Compound & Symmetry & System & Method & Remark & Isotropic ²⁷Al hyperfine coupling a [MHz] & Axial ²⁷Al hyperfine coupling b (A∥ = a + 2b) [MHz] \\
\hline
AlN & - & vacancy-scandium pair (V$_\text{N}$–Sc$_\text{Al}$), charge 0, spin 1/2, about Cs symmetry, nucleus: Al with 4 N at 1.86 to 1.90 Å, 3.26 Å from the atom with the most spin, mean of 2 alike & DD-PBE0 on HSE06 geometries & the isotropic part lacks core polarization & 9.57 & 0.80 \\
α-Al$_{2}$O$_{3}$ & R$\bar{3}$c & oxygen-yttrium pair (O$_\text{i}$–Y$_\text{Al}$), charge -1, spin 1/2, about C1 symmetry, nucleus: Al with 7 O at 1.85 to 2.13 Å, 2.0 Å from the atom with the most spin & r2SCAN on HSE06 geometries & this charge is never the stable one; the isotropic part lacks core polarization & -23.9 & -0.85 \\